## single Mo adatom on a 1-ML pseudomorphic Pd overlayer on Cu(100)
transition-state theory on r2SCAN+rVV10 results
remark: not checked against measurements; the adatom is metastable, as it's lower once it enters or rearranges the surface; the adatom is partly embedded, or the surface buckles under it; probably depends on the cell's size; functionals disagree on its spin; the added element's arrangement is assumed
per-path rate constant for hopping in the lowest-barrier direction at 25 °C: 48000 s⁻¹
per-path rate constant for hopping in the lowest-barrier direction at 100 °C: 1.9e+06 s⁻¹
per-path rate constant for hopping in the lowest-barrier direction at 250 °C: 1.2e+08 s⁻¹
per-path rate constant for hopping in the lowest-barrier direction at 400 °C: 1.2e+09 s⁻¹